Calculated properties

- ordered Hf0.5Zr0.5O2 (No. 7), complex formed by an aluminum atom occupying a zirconium lattice site and a fluorine atom occupying an oxygen lattice site, polar orthorhombic phase, Hf and Zr in alternate (001) planes, charge +1, spin 1/2, on the O site with 2 Hf and 1 Zr at a mean 2.11 Å, about C1 symmetry, nucleus: Zr with 7 O at 2.08 to 2.26 Å, 3.6 Å from the atom with the most spin: PBEsol on HSE06 geometries (remark: a lower, rearranged state exists; the isotropic part lacks core polarization) b(⁹¹Zr) (axial hf coupling, A∥ = a + 2b) -0.33 MHz
- monoclinic ZrO2 (No. 14), indium atom occupying a zirconium lattice site, charge 0, spin 1/2, about C1 symmetry, nucleus: Zr with 7 O at 2.06 to 2.28 Å, 2.13 Å from the atom with the most spin: HSE06 (remark: a lower, rearranged state exists; the isotropic part lacks core polarization) b(⁹¹Zr) (axial hf coupling, A∥ = a + 2b) 0.49 MHz